At the r²SCAN+rVV10//rev-vdW-DF2 level, NH* → H* + N* on NH-precovered Mo(110) (12.5 NH/nm²) (slab cell with a surface area of 1.12 nm²) (remark: the same calculation in rev-vdW-DF2 missed its lab check on clean surfaces' barriers; the layer rearranges into a higher form than its reference, and a lower one may exist) shows an energy barrier for the surface reaction from the adsorbed initial state of 1.43 eV.

At the optB88-vdW//rev-vdW-DF2 level, CH₂OH* → CHOH* + H* on Ir(111) (remark: the same calculation in rev-vdW-DF2 missed its lab check) shows an energy barrier for the surface reaction from the adsorbed initial state of 0.54 eV.

According to optB88-vdW//rev-vdW-DF2, the reaction Ru(C2H5)Cp(CO)2* → RuCp(CO)2* + C2H5* on Ru(0001) precovered with 10.1 H per nm² (slab cell with a surface area of 1.59 nm²) (remark: the same calculation in rev-vdW-DF2 missed its lab check on clean surfaces' barriers; the search may have missed a lower arrangement of the layer) has an energy barrier for the surface reaction from the adsorbed initial state of 0.59 eV, a saddle-point energy with respect to the gaseous reactant of -1.79 eV and a ΔETS relative to the clean surface (gas-phase reference for both) of 0.36 eV.

According to rev-vdW-DF2, the reaction CHCHCHCHCH* → CHCHCHCCH* + H* on Si-terminated hexagonal MoSi2(10-11) (remark: this method missed its lab check) has an energy barrier for the surface reaction from the adsorbed initial state of 0.96 eV.

At the rev-vdW-DF2 level, SiCH₃* → CH₃* + Si* on Co(0001) (remark: this method missed its lab check) shows an energy barrier for the surface reaction from the adsorbed initial state of 1.33 eV.

According to r²SCAN+rVV10//rev-vdW-DF2, the splitting of surface-bound SiH₃Cl into surface-bound SiH₃ and one chlorine adatom on the silicon/titanium-terminated (131) face of C54 TiSi₂ (a-axis shortest, c-axis longest) (remark: the same calculation in rev-vdW-DF2 missed its lab check; it probably has a faster way to split) has an energy barrier for the surface reaction from the adsorbed initial state of 0.20 eV and a saddle-point energy with respect to the gaseous reactant of -1.41 eV.

According to rev-vdW-DF2, the reaction Rh(C2H4)2(acac)* → Rh(CH3C(O)CHC(CH2)O)(C2H4)2* + H* on Rh(211) (acac: acetylacetonate) (remark: this method missed its lab check) has an energy barrier for the surface reaction from the adsorbed initial state of 0.34 eV and a saddle-point energy with respect to the gaseous reactant of -2.42 eV.

According to RPBE//rev-vdW-DF2, CHCHCH* → C₂H₂* + CH* on Ni/Si-terminated NiSi(111) with 13.0 Si/nm² preadsorbed (slab cell with a surface area of 1.16 nm²) has an energy barrier for the surface reaction from the adsorbed initial state of 1.81 eV, a reverse reaction barrier with respect to separately adsorbed products of 1.35 eV and a ΔETS relative to the clean surface (gas-phase reference for both) of 0.38 eV.

According to RPBE//rev-vdW-DF2, the reaction CH3N(C)CH2CH(CH2)O* → CH3N(C)CH2CHCH2* + O* on Ni(111) has an energy barrier for the surface reaction from the adsorbed initial state of 0.46 eV.

At the RPBE//rev-vdW-DF2 level, I atom transfer from adsorbed CH₃I to the Si-terminated (112) surface of tetragonal WSi₂, leaving CH₃* shows an energy barrier for the surface reaction from the adsorbed initial state of 0.50 eV and a saddle-point energy with respect to the gaseous reactant of 0.49 eV.

At the r²SCAN+rVV10//rev-vdW-DF2 level, the reaction MoO2NCl* → MoO2N* + Cl* on Mo/N-terminated β-Mo2N(001) (remark: the same calculation in rev-vdW-DF2 missed its lab check) shows an energy barrier for the surface reaction from the adsorbed initial state of 0.13 eV.